Calculated properties

With PET-OMat-S (machine-learned potential), we obtain for TiV2Hf2N5 (Immm) a compression modulus of 239 GPa.